Simulation summary

At the HSE06 at r2SCAN's lattice level, Au on Si's site next to N on Si's site in diamond cubic Si (space group Fd-3m) (charge +1, Cs symmetry) shows a mean distance from N to 3 Si neighbours (for the defect's N, 64-site cell, one k-point) of 1.856 Å.

At the RPBE at r2SCAN's lattice level, a N_C-N_C pair in 4H-SiC (space group P63mc, hexagonal) (4H host, defect with charge 0 and Cs point-group symmetry) shows a mean distance from N to 3 Si neighbours (for the defect's N with the longer distance to its nearest Si) of 1.852 Å and a mean distance from N to 3 Si neighbours (for the defect's N with the shorter distance to its nearest Si) of 1.820 Å.